DFT results

| formula | space group | case | method | remark | result |
|---|---|---|---|---|---|
| tetragonal SrHfO3 | I4/mcm | -1.5% biaxial strain in the (110) plane | PET-OMat-S (machine-learned potential) | - | atomic volume 13.6 Å3/atom |
| L12 CrPd3 | Pm-3m | - | r²SCAN | not the ground state | net spin moment 0.80 Bohr magnetons per atom |
| CaGe2P2 | C2/m | - | LDA | - | DOS within ~0.4 eV of EF 0.100 states/eV per atom |
| Y5B | R-3m | - | LDA | doubtful: the average over energy may be far from the value at the Fermi level itself, and can even change the other way | DOS within ~0.2 eV of EF 1.351 states/eV per atom |